First-principles data

According to hybrid DFT (HSE06), Pt(Si) in silicon (Si) (charge +1, spin 1/2, about C3v symmetry, nucleus: Si with 4 Si at 2.35 to 2.36 Å, 3.8 Å from the atom with the most spin, mean of 3 alike) (remark: the isotropic part lacks core polarization) has a weakest principal silicon-29 hyperfine coupling of -12.1 MHz, an intermediate-magnitude principal value of the ²⁹Si hyperfine tensor of -12.6 MHz and a largest-magnitude principal value of the ²⁹Si hyperfine tensor of -24.5 MHz.